formula, system, theory, remark, "log10(r_net / s⁻¹) per site at 150 °C, competing reactions neglected", "log10(r_net / s⁻¹) per site at 250 °C, competing reactions neglected", "log10(r_net / s⁻¹) per site at 350 °C, competing reactions neglected"
amorphous HfO2 with 6.7 OH/nm², "reaction O-H* + HfCpCl3 → O-HfCl3* + CpH (HfCpCl3 = trichloro(cyclopentadienyl)hafnium) at a full inhibitor layer of butanethiol (bound by BuSH + OH* → C4H9S* + H2O; 3.3 per nm²), at a gas pressure of 10 Pa, in a 1.19 nm² simulation cell", transition-state theory on r²SCAN+rVV10, "not checked against measurements; a surface atom is drawn up, over an unknown barrier; an unconfirmed saddle; one patch of a glass that a learned potential made; the separated products may be too high; with estimated vibrations", -12.9, -9.9, -8.6